NbZrH4 (P4/mmm, tetragonal) / derived from the RPA on formation and cohesion (on r²SCAN's orbitals) / random-phase approximation (RPA) formation energy E_f normalized per H atom: -0.559 eV